Computed values

TaNbC2 (space group R-3m) / PBE / density of states within about 0.2 eV of the Fermi level: 0.336 states/eV per atom / mean Fermi velocity: 7.493 10⁵ m/s
trigonal PdCo (space group P-3m1) / PET-OMat-S (machine-learned potential) / formation energy: 0.03 eV/atom
hexagonal RbO (space group P63/mmc) / HSE06@PBE / calculated smallest direct gap: 4.278 eV
HfPtTe4 (space group P2/m) / PBEsol (remark: doubtful: it includes the strain energy of another functional's geometry) / formation energy: -0.47 eV/atom